| formula | space group | system | functional | remark | result |
|---|---|---|---|---|---|
| WSSe | - | freestanding sheet, two layers, turned 180°, Se over S | HSE06@PBE | doubtful | CBM depth below vacuum 4.35 eV |
| CuRuRhNiAl4 | Pmm2 | 1 + 1 superlattice | PBEsol | - | average DOS within approximately ±0.4 eV of the Fermi level 0.426 states/eV per atom |
| HfTaZr2Nb2N6 | P3m1 | 1 + 1 superlattice | PBEsol | - | calculated VBM–CBM gap 0.00 eV |
| InS (indium monosulfide) | - | freestanding sheet, two layers, turned 180°, S over In | PBE+D3(BJ) | - | CBM depth below vacuum 4.72 eV |